First-principles data

- otherwise H-terminated Si(111), band of the umbrella of GeH3 bonded to Si (one mode per cell) at the reacting site after the step GeH4(g) → GeH3* + H* (at two neighbouring top atoms (bare Si and bare Si)), 1.2 nm² cell: rev-vdW-DF2 (remark: the product may have lower forms) harmonic wavenumber 748 cm-1
- α-quartz SiO2, carbon–nitrogen complex (CO–NO), charge +1, C1 symmetry, local vibrational mode: the highest of 2, mainly a stretch of N-C: HSE06 at r2SCAN's lattice (remark: its lab check passed, but had no case like this) harmonic wavenumber 1458 cm-1